Crystal & System & Method & Remark & Thermochemical threshold energy at 0 K [eV] \\
\hline
gas-phase dissociative ionization e⁻ + tBuNHNH2 → (CH3)2CNHNH2 + CH3⁺ + 2 e⁻ & parent molecule: tert-butylhydrazine & PBE0-D3(BJ)//ωB97X-D3(BJ) & - & 13.23 \\
gas-phase dissociative ionization e⁻ + SiMe2(OSiMe3) → SiMe2 + OSiMe3⁺ (rearranged) + 2 e⁻ & - & r2SCAN-D4//ωB97X-D3(BJ) & not checked against measurements & 10.81 \\
SiCl⁺ + I + 2e⁻ channel in electron ionization of gaseous SiClI & - & r2SCAN-D4//ωB97X-D3(BJ) & not checked against measurements & 10.44 \\
gas-phase dissociative ionization e⁻ + (SiMe2OMe)2O → CH3Si(O)(CH3)OSi(CH3)2OCH3⁺ (rearranged) + CH3 + 2 e⁻ & parent molecule: 1,3-dimethoxytetramethyldisiloxane & B2GP-PLYP-D3(BJ)//ωB97X-D3(BJ) & not checked against measurements & 8.70 \\
gas-phase dissociative ionization e⁻ + RhH(chd) → RhH⁺ + chd + 2 e⁻ & chd: 1,3-cyclohexadiene & ωB97M-V//ωB97X-D3(BJ) & not checked against measurements; far from the other functionals & 10.22 \\
gas-phase dissociative ionization e⁻ + AsH2(OMe) → AsH2 + OCH3⁺ (rearranged) + 2 e⁻ & - & ωB97M-V//ωB97X-D3(BJ) & not checked against measurements & 9.94 \\
AlH(NH$_2$)⁺ + NH$_2$ + 2e⁻ channel in electron ionization of gas-phase AlH(NH$_2$)$_2$ & - & B2GP-PLYP-D3(BJ)//ωB97X-D3(BJ) & not checked against measurements & 11.39 \\
dissociative attachment of an electron to an isolated ZnCl$_2$(py) molecule to give ZnCl(py) and an atomic chlorine anion & py: pyridine & B2GP-PLYP-D3(BJ)//ωB97X-D3(BJ) & not checked against measurements & 1.21 \\
the gas-phase dissociative ionization e⁻ + Ni(CO)(PF3) → Ni(CO) + PF3⁺ + 2 e⁻ & - & PBE0-D3(BJ)//ωB97X-D3(BJ) & not checked against measurements & 12.84 \\
NbCl$_4$(AsH$_3$)⁺ + Cl + 2e⁻ channel in electron ionization of gaseous NbCl$_5$(AsH$_3$) & - & r2SCAN-D4//ωB97X-D3(BJ) & not checked against measurements & 10.37 \\
dissociative attachment process e + GaClI$_2$ → Cl⁻ + GaI$_2$ in the gas phase & - & r2SCAN-D4//ωB97X-D3(BJ) & not checked against measurements & 0.35 \\
gas-phase dissociative electron attachment e⁻ + Ta(vinyl)Cl4 → TaCl4 + C2H3⁻ & - & ωB97M-V//ωB97X-D3(BJ) & not checked against measurements & 1.94 \\
dissociative attachment process e + GaCl(NH$_3$) → Cl⁻ + Ga(NH$_3$) in the gas phase & - & B2GP-PLYP-D3(BJ)//ωB97X-D3(BJ) & not checked against measurements & 1.27 \\
capture of a free electron by vapor-phase TiF$_4$(PH$_3$) with dissociation to TiF$_4$⁻ + PH$_3$ & - & PBE0-D3(BJ)//ωB97X-D3(BJ) & not checked against measurements & -1.35 \\
the gas-phase ion-pair formation e⁻ + H2NO → HNO⁺ + H⁻ + e⁻ & - & PBE0-D3(BJ)//ωB97X-D3(BJ) & not checked against measurements & 12.37 \\
gas-phase negative ion formation via e⁻ + TaCl$_2$I → TaCl$_2$⁻ + I & - & r2SCAN-D4//ωB97X-D3(BJ) & not checked against measurements; a ground state's spin is unsure & 2.18 \\
reaction RhH(PF$_3$)(g) + e⁻ → Rh(PF$_3$)⁺(g) + H⁻(g) + e⁻ & - & CCSD(T)//ωB97X-D3(BJ) & not checked against measurements & 10.02 \\
gas-phase dissociative ionization e⁻ + MoF5(SMe) → MoF5 + SMe⁺ + 2 e⁻ & - & ωB97M-V//ωB97X-D3(BJ) & not checked against measurements & 10.27 \\
gas-phase dissociative electron attachment e⁻ + BCl3(SMe2) → BCl2(SMe2)⁻ (as loosely held pieces) + Cl & - & CCSD(T)//ωB97X-D3(BJ) & not checked against measurements & 3.64 \\
dissociative attachment process e + AlClI → I⁻ + AlCl in the gas phase & - & CCSD(T)//ωB97X-D3(BJ) & not checked against measurements & -1.45 \\
the gas-phase dissociative electron attachment e⁻ + GaMe2(O2CH) → GaMe2⁻ + O2CH & - & CCSD(T)//ωB97X-D3(BJ) & not checked against measurements & 4.24 \\
gas-phase ion-pair formation e⁻ + Ti(NH2)2(NMe2) → Ti(NH2)(NMe2)⁺ + NH2⁻ + e⁻ & - & r2SCAN-D4//ωB97X-D3(BJ) & not checked against measurements & 9.50 \\
the gas-phase dissociative electron attachment e⁻ + ZrF(OH)3 → ZrF(OH)2⁻ + OH & - & r2SCAN-D4//ωB97X-D3(BJ) & not checked against measurements & 4.93 \\
the gas-phase dissociative ionization e⁻ + Ge(CH2tBu)Cl3 → GeCl3⁺ + CH2tBu + 2 e⁻ & - & B2GP-PLYP-D3(BJ)//ωB97X-D3(BJ) & not checked against measurements & 11.77 \\
gas-phase ion-pair formation e⁻ + GeH2Ph → GeH2⁻ + Ph⁺ + e⁻ & - & B2GP-PLYP-D3(BJ)//ωB97X-D3(BJ) & not checked against measurements & 9.88 \\
gas-phase dissociative electron attachment e⁻ + GeMeF → GeF⁻ + CH3 & - & CCSD(T)//ωB97X-D3(BJ) & not checked against measurements & 1.82 \\
the gas-phase ion-pair formation e⁻ + FeCpCl(CO) → FeCpCl⁻ + CO⁺ + e⁻ & - & ωB97M-V//ωB97X-D3(BJ) & not checked against measurements; a ground state's spin is unsure & 13.17 \\
dissociative ionization of gaseous SnBrI into SnI + Br⁺ + 2 e⁻ by electron impact & - & B2GP-PLYP-D3(BJ)//ωB97X-D3(BJ) & not checked against measurements & 14.97 \\
gas-phase dissociative ionization e⁻ + Hf(NMe2) → Hf⁺ + NMe2 + 2 e⁻ & - & CCSD(T)//ωB97X-D3(BJ) & not checked against measurements; an atom's spin-orbit lowering may be too small & 10.45 \\
gas-phase negative ion formation via e⁻ + RhFCl$_2$ → RhFCl⁻ + Cl & - & CCSD(T)//ωB97X-D3(BJ) & not checked against measurements & -0.98 \\
dissociative ionization of gaseous IrF by electron impact to form Ir⁺ + F + 2 e⁻ & - & ωB97M-V//ωB97X-D3(BJ) & not checked against measurements; unsure, as CCSD(T) disagrees; includes a large, rough spin-orbit shift; a ground state's spin is unsure & 13.04 \\
reaction SnCl$_2$(NH$_2$)(g) + e⁻ → SnCl(NH$_2$)⁺(g) + Cl⁻(g) + e⁻ & - & B2GP-PLYP-D3(BJ)//ωB97X-D3(BJ) & not checked against measurements & 7.34 \\